Q: What does r²SCAN ΔSCF on r²SCAN+rVV10 geometries give for a Cl atom (bonded to Mg of the surface; accepting an H bond from O) of reacted HCl (split into Cl (on Mg) and H (on O)) on clean MgO(100) (adsorbed at a surface density of 0.71 × 10¹⁴ per cm²) (remark: not checked against measurements; other products may be lower)?
A: The Cl 2p3/2 core-level shift (CLS) from the line of Cl bound to H in gas-phase HCl is -5.34 eV, the Cl 2p3/2 CLS in the initial-state approximation, relative to Cl bonded to H in isolated HCl molecules is -3.20 eV and the final-state contribution to the Cl 2p3/2 core-level shift relative to Cl bonded to H in gas-phase HCl is -2.14 eV.

Task: estimate the r²SCAN-D4//ωB97X-D3(BJ) result for the gas-phase dissociation InH(OH)2 → InH(OH) + OH (remark: not checked against measurements).
Answer: energy required to break the bond at T = 0 K 3.59 eV

Task: estimate the HSE06 hybrid DFT result for an interstitial N atom in monoclinic HfO2 (space group P21/c) (remark: a lower state may be missing; a further charge may be stable; this method missed its lab check).
Answer: q_max (stable charge states) 3 e

Task: estimate the r²SCAN+rVV10 result for bis(ethylcyclopentadienyl)ruthenium adsorbed on a full inhibitor layer of (dimethylamino)trimethylsilane (bound by SiMe3(NMe2) + H* → SiC3H9* + C2H7N; 2.5 per nm²), less one molecule per cell, on (101) face of α-cristobalite (SiO2) bearing 4.9 single silanol groups per square nanometer (cell footprint 1.63 nm²) (remark: not checked against measurements).
Answer: non-dissociative adsorption energy (negative if bound) -0.85 eV